Computed values

Rb4NbO4 (space group C2/m) was studied in DFT-HSE06, where its frequency of the lowest Γ-point optical mode (negative values denote imaginary frequencies) equals -198.1 cm-1. Within DFT-r2SCAN, tetragonal LaO4Ta (space group I41/a, no. 88) is found to have a frequency of the lowest Γ-point optical mode (negative values denote imaginary frequencies) of 65.09 cm-1. rhombohedral Pb2SeSn2Te3 (space group R3m, no. 160) (+1% biaxial strain in the (0001) plane) was studied in DFT-r2SCAN (remark: doubtful: the cells may differ in a second way, such as a distortion that only some of them made, so their differences needn't come from the stated change), where its frequency of the lowest Γ-point optical mode (negative values denote imaginary frequencies) equals -47.66 cm-1. Ba2AuCu (space group Fm-3m) (on the lattice of Ca2AuCu) was studied in AM05, where its frequency of the lowest Γ-point optical mode (negative values denote imaginary frequencies) equals 84.55 cm-1.